Calculated properties

CCSD(T)-corrected RPA+rSE//r²SCAN+rVV10 predicts that H2S adsorbed on Si-CH3-terminated a-SiO2 (4.1 Si-CH3 nm⁻²) (adsorbed without dissociation, 0.69/nm²) (remark: not checked against measurements; one small patch, and a learned potential made the glass) has an adsorption energy (negative if bound) of -0.34 eV.

r²SCAN+rVV10//rev-vdW-DF2 predicts that CO adsorbed on Al/Ni-terminated NiAl(110) precovered with 8.5 CO per nm² (0.94 nm² surface supercell) (remark: the same calculation in rev-vdW-DF2 missed its lab check on clean surfaces) has an adsorption energy (negative if bound) of -0.42 eV and a change in adsorption energy from the clean surface (positive if weaker) of 1.04 eV.

r²SCAN+rVV10 gives SiF4 adsorbed on bare NiSi(010), in the setting Pnma, whose b is the shortest axis (coverage 0.89 per nm², intact) (remark: not checked against measurements; the thin slab distorts; the surface is metastable, as it has a lower form; at best metastable, as a reacted form is lower in r2SCAN+rVV10) an adsorption energy (negative if bound) of -0.28 eV.

ωB97M-V//r²SCAN+rVV10 predicts that atomic Cl on AlN(0001) with OH on 75% and H2O on 25% of the top Al atoms (surface coverage 1.00 /nm²) (remark: not checked against measurements; the slab has an unscreened polarization field; the surface is metastable, as it has a lower form; a bond of the surface opens) has an adsorption energy (negative if bound) of -0.44 eV and an adsorption energy (against half a free Cl2 molecule) of 0.81 eV.

ωB97M-V//r²SCAN+rVV10 predicts that the TiF4 adsorption complex on Si0.5Ge0.5(100)-(2x1) at an hydrogen coverage of one atom per dimer atom (adsorbed without dissociation, 0.82/nm²) (remark: not checked against measurements; one random arrangement of the alloy) has an adsorption energy (negative if bound) of -0.37 eV.

HSE06-D3//r²SCAN+rVV10 predicts that TiCl4 adsorption on clean Ia-3 In2O3(111) (adsorbed without dissociation, 0.56/nm²) (remark: not checked against measurements; partly dissociated, with a bond stretched by over 18%; at best metastable, as a reacted form is lower in r2SCAN+rVV10; a bond of the surface opens) has an adsorption energy (negative if bound) of -2.76 eV.

r²SCAN+rVV10 gives CF on the TiN(111) surface passivated by a complete layer of NH where the next N layer would be (adsorbed without dissociation, 1.08/nm²) (remark: not checked against measurements; an idealized termination; at best metastable, as a reacted form is lower in r2SCAN+rVV10; a bond of the surface opens) an adsorption energy (negative if bound) of -2.82 eV.

RPBE//rev-vdW-DF2 predicts that AlH3 adsorbed on Al-terminated Al3Ti(110) (remark: the same calculation in rev-vdW-DF2 missed its lab check) has an adsorption energy (negative if bound) of -1.57 eV and a formation energy (against Al(s) and H2(g)) of -0.27 eV.

RPBE//rev-vdW-DF2 predicts that SiClI3 adsorbed on Si-terminated MnP-type RhSi(011) (axes b < a < c) (remark: the same calculation in rev-vdW-DF2 missed its lab check; some starts fell apart, so it may be short-lived) has an adsorption energy (negative if bound) of 0.43 eV and a formation energy (against HCl(g), SiH4(g), HI(g) and H2(g)) of -1.97 eV.

RPA+rSE@PBEsol//r²SCAN+rVV10 gives AlCl3 on aminated monoclinic-phase HfO2(001), 3.8 μ₂-NH2 and 3.8 μ₂-OH per nm² (adsorbed without dissociation, 0.95/nm²) (remark: not checked against measurements; counts from the monomer, though the vapour can be largely dimers; the surface is metastable, as it has a lower form) an adsorption energy (negative if bound) of -2.49 eV.

RPA@PBEsol//r²SCAN+rVV10 predicts that MeOH adsorbed on Si(100)-(2×1), with one Cl on each dimer atom (adsorbed without dissociation, 0.85/nm²) (remark: not checked against measurements) has an adsorption energy (negative if bound) of -0.16 eV.

HSE06-D3//r²SCAN+rVV10 gives Co(CO)3(NO) adsorbed on monolayer MoS2 (freestanding) (adsorbed without dissociation, 0.72/nm²) (remark: not checked against measurements) an adsorption energy (negative if bound) of -0.56 eV.

rev-vdW-DF2//r²SCAN+rVV10 gives tBuNHNH2 adsorbed on hydroxylated α-Al2O3(0001), with 15.3 bridging OH per nm² (coverage 0.73 per nm², intact) (remark: not checked against measurements) an adsorption energy (negative if bound) of -0.85 eV.

r²SCAN+rVV10//rev-vdW-DF2 gives H2(ads) on CoSi2(111) with Si termination and a precoverage of 13.5 Si/nm² (1.12 nm² surface supercell) (remark: the same calculation in rev-vdW-DF2 missed its lab check on clean surfaces) an adsorption energy (negative if bound) of -0.07 eV and a change in adsorption energy from the clean surface (positive if weaker) of -0.02 eV.

ωB97M-V//r²SCAN+rVV10 predicts that H2O on Cl-terminated Ge(111), all top-layer Ge dangling bonds capped by Cl (adsorbed without dissociation, 0.80/nm²) (remark: not checked against measurements) has an adsorption energy (negative if bound) of -0.12 eV.

RPBE-D3//r²SCAN+rVV10 predicts that H2S adsorbed on hydroxylated MgO(111), with 13.1 bridging OH per nm² (adsorbed without dissociation, 1.09/nm²) (remark: not checked against measurements) has an adsorption energy (negative if bound) of -0.41 eV.